Simulation summary

compound & space group & system & functional & remark & result \\
\hline
AgZn2GaO4 & I-42m & Ni on Zn's site & r²SCAN with HSE06 band edges & further charges may be stable & E(1+/0) - E$_{VBM}$ 0.86 eV; E$_{CBM}$ - E(1+/0) 0.79 eV \\
monoclinic AuAsO$_{4}$ & C2/c, No. 15 & gold-site vacancy & r²SCAN with HSE06 band edges & - & E(1+/1−) - E$_{VBM}$ 1.80 eV; E$_{CBM}$ - E(1+/1−) 1.92 eV; E(1−/2−) - E$_{VBM}$ 3.08 eV; E$_{CBM}$ - E(1−/2−) 0.64 eV; E(2−/3−) - E$_{VBM}$ 3.53 eV; E$_{CBM}$ - E(2−/3−) 0.19 eV \\